Calculated properties

compound, symmetry, system, functional, remark, lowest zone-center optical phonon frequency (negative if imaginary) [cm-1]
Sr2Mg2HfScAu4, "C222, no. 21", -, GGA-PBEsol, -, 54.46
Li2AlBSe4, "I-4, no. 82", -, PET-MAD-S 1.6 (machine-learned potential), -, 81.93
Sr2SnPbSi, "Pm, no. 6", "biaxial ε∥ = -2.4%, (010) plane", GGA-PBEsol, -, 46.96
Ti2CuSn, P4/mmm, -, GGA-PBEsol, -, 132.2
MoSTe, "Cm, no. 8", under uniaxial strain of -3% in the [010] direction, PET-OMat-S+D3(BJ) (machine-learned potential), -, 78.49
Ge2Sb2O, "Cmc2_1, no. 36", -, DFT-LDA, doubtful: it relaxed to a cell whose proportions differ from the given one's by over 8%, 32.57
La2PdCuGe2, P-6m2, at 1.5 GPa, r²SCAN, -, 37.81
Cu2ZnPbSe4, "I-4, no. 82", under an applied pressure of 4 GPa, GGA-PBEsol, -, 48.17